DFT results

WC run on Y₃NbO₇ in C222₁, neutral yttrium-site vacancy (7-fold site), cell size N_atoms = 44 finished: total magnetic moment per cell = 3 Bohr magnetons, largest single-site spin moment (m_max) = 0.707 Bohr magnetons
HSE06 hybrid DFT run on Rb₂PuO₂Cl₄ in C2/m, nitrogen dopant on an oxygen site, 12.5% N doping finished: total magnetic moment per cell = 7 Bohr magnetons, largest single-site spin moment (m_max) = 2.263 Bohr magnetons
MS0 run on K3CuC4N4 in R3c, neutral N-on-C antisite (3-fold site), 24-atom cell finished: total magnetic moment per cell = 1 Bohr magnetons, largest single-site spin moment (m_max) = 0.290 Bohr magnetons
DFT (PBEsol) run on UWB₄ in Cmmm, neutral uranium-on-tungsten antisite, cell size N_atoms = 24 (remark: doubtful) finished: total magnetic moment per cell = 1.298 Bohr magnetons
vdW-DF2 run on NbNi₃Se₄ in P4̄3m, platinum dopant on a nickel site, 1 in every 12 substituted (remark: doubtful: the moment doesn't fit the electron count, so bands are partly filled on this k-mesh) finished: total magnetic moment per cell = 5.885 Bohr magnetons, largest single-site spin moment (m_max) = 0.473 Bohr magnetons
r2SCAN meta-GGA run on Cd₆Hg₂PS₇ in Cmm2, middle pair (remark: doubtful: the moment doesn't fit the electron count, so bands are partly filled on this k-mesh) finished: total magnetic moment per cell = 0.741 Bohr magnetons, largest single-site spin moment (m_max) = 0.163 Bohr magnetons
DFT (PBEsol) run on MgAl₂O₄ in I4₁/amd, chromium dopant on an aluminum site, 1 in every 8 substituted finished: total magnetic moment per cell = 3 Bohr magnetons, largest single-site spin moment (m_max) = 2.798 Bohr magnetons
DFT (PBEsol) run on chalcopyrite ZnGeAs₂, tantalum dopant on a germanium site, 10% Ta doping finished: total magnetic moment per cell = 1 Bohr magnetons, largest single-site spin moment (m_max) = 0.425 Bohr magnetons
r²SCAN+rVV10 run on ordered ZnS₀.₇₅Se₀.₂₅ in P6₃mc, bismuth dopant on a selenium site, 1 in every 6 substituted (remark: doubtful: the moment doesn't fit the electron count, so bands are partly filled on this k-mesh) finished: total magnetic moment per cell = 0.750 Bohr magnetons, largest single-site spin moment (m_max) = 0.172 Bohr magnetons
HSE06 hybrid DFT run on rhombohedral V₂O₃, cobalt dopant on a vanadium site, 1 in every 16 substituted finished: total magnetic moment per cell = 32 Bohr magnetons, largest single-site spin moment (m_max) = 2.633 Bohr magnetons
PBEsol+SOC run on sphalerite (ZnS), arsenic dopant on a zinc site, 1 in every 27 substituted (remark: doubtful: the moment doesn't fit the electron count, so bands are partly filled on this k-mesh) finished: total magnetic moment per cell = 0.725 Bohr magnetons, largest single-site spin moment (m_max) = 0.193 Bohr magnetons, largest orbital moment magnitude on any atom = 0.009 Bohr magnetons
r2SCAN meta-GGA run on SrLaFeSnO₆ in Pc, aluminum dopant on a tin site, 1 in every 4 substituted (remark: not the ground state) finished: total magnetic moment per cell = 19 Bohr magnetons, largest single-site spin moment (m_max) = 3.936 Bohr magnetons
PBEsol+SOC run on ZrSiO4 in I41/amd, Li substituting for Si, 1 in 6 finished: total magnetic moment per cell = 2.999 Bohr magnetons, largest single-site spin moment (m_max) = 0.471 Bohr magnetons, largest orbital moment magnitude on any atom = 0.005 Bohr magnetons
DFT-LDA run on Sr₃Sc₄O₉ in R3, calcium dopant on a scandium site (site 2 of 4), 1 in every 8 substituted finished: total magnetic moment per cell = 0.996 Bohr magnetons, largest single-site spin moment (m_max) = 0.229 Bohr magnetons
TASK run on Na₂Li₂RuO₄ in C2/m, platinum dopant on a lithium site, 1 in every 6 substituted (remark: not the ground state) finished: total magnetic moment per cell = 7 Bohr magnetons, largest single-site spin moment (m_max) = 1.675 Bohr magnetons
r2SCAN meta-GGA run on Ta₂S, vanadium dopant on a tantalum site (13-fold site) in a sheet, 12.5% V doping (remark: doubtful: the moment doesn't fit the electron count, so bands are partly filled on this k-mesh) finished: total magnetic moment per cell = 1.52 Bohr magnetons, largest single-site spin moment (m_max) = 1.494 Bohr magnetons
r2SCAN meta-GGA run on ordered Cs₀.₆Li₀.₄Br in Imm2, neutral interstitial lithium, cell size N_atoms = 30 finished: total magnetic moment per cell = 1 Bohr magnetons, largest single-site spin moment (m_max) = 0.114 Bohr magnetons
DFT (PBEsol) run on Sc3InAl2N6 in C2/m, neutral Sc vacancy (site 2 of 2), 36-atom cell (remark: doubtful: the moment doesn't fit the electron count, so bands are partly filled on this k-mesh) finished: total magnetic moment per cell = 0.520 Bohr magnetons, largest single-site spin moment (m_max) = 0.079 Bohr magnetons
r²SCAN+rVV10 run on chalcopyrite CuGaSe2 in I-42d, Rh substituting for Cu, 1 in 8 finished: total magnetic moment per cell = 2 Bohr magnetons, largest single-site spin moment (m_max) = 1.158 Bohr magnetons
r2SCAN meta-GGA run on Al₃B₂As₅ in I4̄m2, neutral aluminum-site vacancy (site 1 of 2), cell size N_atoms = 50 finished: total magnetic moment per cell = 0.949 Bohr magnetons, largest single-site spin moment (m_max) = 0.178 Bohr magnetons
DFT-LDA run on InAlP2 in Pm, Pb substituting for In (site 3 of 3), 1 in 6 (remark: doubtful) finished: total magnetic moment per cell = 0.003 Bohr magnetons, largest single-site spin moment (m_max) = 0.000 Bohr magnetons
LDA+U run on Ba₃Mn₂WO₉ in P3̄m1, platinum dopant on a manganese site, 1 in every 4 substituted finished: total magnetic moment per cell = 12.99 Bohr magnetons, largest single-site spin moment (m_max) = 4.401 Bohr magnetons
vdW-DF-cx run on KCN in Pmmn, S substituting for N, 1 in 8 finished: total magnetic moment per cell = 1 Bohr magnetons, largest single-site spin moment (m_max) = 0.334 Bohr magnetons
r²SCAN+rVV10 run on K4MnCl6 in Im-3m, I substituting for Cl, 1 in 18 finished: total magnetic moment per cell = 15 Bohr magnetons, largest single-site spin moment (m_max) = 4.553 Bohr magnetons
SCAN+rVV10 run on ordered In₀.₇₅Ga₀.₂₅Se₀.₅S₀.₅ in P3m1, tin dopant on an indium site (site 4 of 6), 1 in every 18 substituted (remark: doubtful: the moment doesn't fit the electron count, so bands are partly filled on this k-mesh) finished: total magnetic moment per cell = 0.782 Bohr magnetons, largest single-site spin moment (m_max) = 0.143 Bohr magnetons
DFT-LDA run on Co2PtCu5 in Cmmm, Ru substituting for Co (next to 2 Co and 10 Cu), 1 in 8 (remark: doubtful) finished: total magnetic moment per cell = 12.77 Bohr magnetons
r²SCAN+D3(BJ)-ATM run on CsK₂ScP₂O₈ in P3̄m1, calcium dopant on a potassium site, 1 in every 4 substituted (remark: doubtful) finished: total magnetic moment per cell = 1 Bohr magnetons
DFT-LDA run on LiBa2CuP2 in P-6m2, Zn substituting for Li, 1 in 4 (remark: doubtful) finished: total magnetic moment per cell = 0.257 Bohr magnetons, largest single-site spin moment (m_max) = 0.012 Bohr magnetons
rev-vdW-DF2 run on O1-NiO2 in P-3m1, Be substituting for O, 1 in 18 finished: total magnetic moment per cell = 1.999 Bohr magnetons, largest single-site spin moment (m_max) = 0.553 Bohr magnetons
DFT (PBEsol) run on MgPdCuO₄ in Imma, neutral magnesium-on-palladium antisite, cell size N_atoms = 28 finished: total magnetic moment per cell = 2.055 Bohr magnetons, largest single-site spin moment (m_max) = 0.316 Bohr magnetons
DFT (PBEsol) run on ordered Cd₀.₇₅Zn₀.₂₅S₀.₇₅Te₀.₂₅ in Cm, manganese dopant on a zinc site, 1 in every 4 substituted finished: total magnetic moment per cell = 5 Bohr magnetons, largest single-site spin moment (m_max) = 4.147 Bohr magnetons
DFT (PBEsol) run on SnGe₁₀Si in P3m1, neutral germanium-site vacancy (site 9 of 10), cell size N_atoms = 48 (remark: doubtful) finished: total magnetic moment per cell = 0.202 Bohr magnetons, largest single-site spin moment (m_max) = 0.027 Bohr magnetons